Calculated properties

When V substituting for Cr (site 1 of 2) in Cr3Mn3O8 (C2/m) (1 in 6) is calculated with PBEsol+U (remark: not the ground state), the total spin moment per cell is 45 μB and the largest local spin magnetic moment μ_spin is 4.624 μB. We ran GGA-PBEsol on a neutral Ni vacancy (V_{Ni}) (site 2 of 4) in Co-Pd-Ni compound CoPd2Ni9 (P4/mmm) (48-atom supercell) (remark: doubtful) and found that its total spin moment per cell is 32.42 μB. We ran GGA-PBEsol on a Li dopant on a Zn site (Li_{Zn}) (next to 5 Pd, 1 Ti and 8 Zn) in Ti-Pd-Zn compound TiPd2Zn3 (P4mm) (substitution level 1/12) (remark: doubtful) and found that its total spin moment per cell is 2.394 μB. When Co substituting for Pt (site 3 of 4) in WPt9In2 (P4/mmm) (1 in 18) is calculated with r2SCAN+rVV10 (remark: doubtful), the total spin moment per cell is 1.575 μB.